[rVV10] zirconium triselenide [P21/m, No. 11], point defect Fe_Zr, 1 in 8: substitution energy = 4.56 eV
[DFT (PBEsol)] TlCdSbCl6 [P312, No. 149]: CBM effective mass = 1.16 m₀
[HSE06 hybrid DFT] Al2S3 [C2/m], (100) surface, 14.9 Å film: average distance from each atom to its closest neighbor = 2.273 Å, slab thickness between the outermost nuclei = 12.81 Å, minimum nearest-neighbour distance = 2.215 Å
[MACE-MPA-0+D3(BJ) (machine-learned potential)] Ba2GeO2S2 [P21/m, No. 11]: polycrystalline shear modulus in the Voigt-Reuss-Hill approximation = 19.39 GPa, E_VRH = 50.57 GPa, Hill-averaged Poisson ratio = 0.304, longitudinal sound velocity vl (polycrystalline) = 3.838 km/s, aggregate shear-wave velocity VS = 2.036 km/s, Debye temperature from elastic constants = 240.0 K